Computed values

r2SCAN with the RPA's correction gives a neutral vacancy (VIr) in fcc Ir (Fm-3m) a RPA-corrected iridium vacancy formation energy of 1.94 eV.